DFT results

Q: What does r2SCAN on HSE06 geometries give for Cl on Si's site in diamond cubic Si (Fd-3m) (charge +2, spin 1/2, about C2v symmetry, nucleus: Si with 4 Si at 2.35 to 2.37 Å, 3.54 Å from the atom with the most spin, mean of 4 alike)?
A: The spin density integrated over the atom's Voronoi cell is 0.010 electrons.

Task: estimate the RPBE result for a single molybdenum adatom on Co(0001) whose surface layer is a quarter Ru (remark: the added element's arrangement is assumed).
Answer: d_min(adatom–Co) at the lowest-energy adsorption site 2.25 Å, adsorption height at the most stable site, measured from the clean surface's topmost atom 1.64 Å, Bader charge in the ground-state adsorption site 0.43 e and size of the adatom's Hirshfeld spin moment at its lowest-energy binding site 0.80 μB

Task: estimate the HSE06 result for interstitial H next to interstitial H in α-quartz SiO2 (P3221) (net spin 1 μB at charge -1 and 0 μB at charge -2) (remark: one charge is never the lowest (negative U); the pair isn't bound at some charges; such energies were too low in their lab check).
Answer: vertical photoionization energy for electron emission from charge state -2 4.46 eV and classical (Franck-Condon) emission energy for radiative hole capture at charge -2 3.36 eV

Task: estimate the HSE06 result for an O atom (bonded to 1 H at 0.99 Å and 2 Hf at 2.06 to 2.12 Å; bonded to the added H; 1.7 Å into the amorphous HfO2 from the interface) at an O vacancy with added 2 H (charge +4; 0.3 Å into the amorphous In2O3 from the interface) in a stack of a-HfO2/a-In2O3 stack (remark: one small model of the interface; includes a wider rearrangement of the stack; atoms move off their sites; the passivant doesn't stay bonded at the defect).
Answer: ground-state O partial charge from intrinsic atomic orbitals -0.75 e

Q: What does r2SCAN+rVV10 give for atomic N adsorbed on β-Si3N4(0001) carrying OH (6.0 per nm²) and NH (6.0 per nm²) (surface coverage 0.67 /nm²) (remark: the surface is metastable, as it has a lower form; a bond of the surface opens)?
A: The deformation energy of the substrate is 4.16 eV, the interaction energy between the deformed adsorbate and the deformed surface is -5.46 eV, the nonlocal dispersion contribution to the adsorption energy is -0.11 eV, the ΔZPVE upon adsorption is 0.12 eV and the top harmonic vibrational wavenumber of the adsorbate is 1324 cm^-1.

Task: estimate the r²SCAN result for the Sn–Sn complex (Sn_Hf–Sn_Hf) in monoclinic HfO2 (charge 0, atom: Sn with 7 O at 2.04 to 2.41 Å, part of the defect).
Answer: ground-state partial charge on tin from Bader analysis 2.56 e

Task: estimate the ωB97X-D3(BJ) result for gaseous Fe(CO)3(OH2) (name: aquatricarbonyliron).
Answer: max Hirshfeld ρ_spin on one CO ligand 0.00 and Hirshfeld spin population on the aqua ligand 0.05

Task: estimate the RPBE on rescaled r2SCAN geometries result for a freestanding 1.86 nm thick membrane with (111) surface orientation, made of Cu (Fm-3m) (9 layers of atoms, upper face decorated with ordered fluorine adatoms (9 nm⁻²), J ∥ [1-21], T = 300 K) (remark: not checked against measurements).
Answer: ballistic conductance per unit width at E − E_F = -0.2 eV 23.0 G₀/nm, ballistic conductance per unit width at E − E_F = -0.1 eV 23.4 G₀/nm, ballistic conductance per unit width at E − E_F = +0.1 eV 22.0 G₀/nm and ballistic conductance per unit width at E − E_F = +0.2 eV 22.2 G₀/nm

Task: estimate the PBEsol result for La/Ta-codoped ZrO2 in the antipolar Pbca phase, 3.12 cation% La and 3.12 cation% Ta (fully relaxed Zr30LaTaO64 supercell, one special quasi-random structure) (remark: not checked against measurements).
Answer: shortest pseudocubic lattice parameter 5.039 Å, b_pc (a_pc ≤ b_pc ≤ c_pc) 5.086 Å and longest edge of the pseudocubic cell 5.257 Å

Q: What does r2SCAN with spin–orbit coupling give for Zr5CuBi3 (P63/mcm) (r2SCAN-optimized geometry)?
A: The ρ₀λ product along a (constant mean free path approximation) is 44.2 ×10⁻¹⁶ Ω m², the (ρ₀λ)_c, constant mean free path is 13.3 ×10⁻¹⁶ Ω m² and the ρλ (constant λ, from direction-averaged σ) is 24.9 ×10⁻¹⁶ Ω m².

Task: estimate the r2SCAN+rVV10//rev-vdW-DF2 result for the reaction SiH2OC(CH3)(CHC(CH3)(O))* → acac* + SiH2* on Ru/Si-terminated CsCl-type RuSi(110) (acac: acetylacetonate) (remark: not checked against measurements).
Answer: ΔE_rxn (species adsorbed separately) 0.74 eV

Q: What does LAK on r2SCAN geometries give for an O atom (neighbours Ga at 1.82 Å (which has 3 O), Zn at 1.94 Å (4 O), In at 2.14 Å (6 O); 2.84 Å from the defect) at an O vacancy (charge +1; the missing O was bonded to 3 Ga; nearest metals Ga at 1.7 Å, Ga at 2.0 Å, Ga at 2.1 Å, Ga at 2.8 Å and Ga at 3.4 Å) in a-In–Ga–Zn–O with cation ratio In:Ga:Zn = 1:4:1 (remark: a learned potential made the glass; this form is never the stable one in HSE06)?
A: The s contribution to the local spin moment in the PAW sphere is 0.006 electrons and the n_p↑ − n_p↓ within the atomic PAW sphere is 0.054 electrons.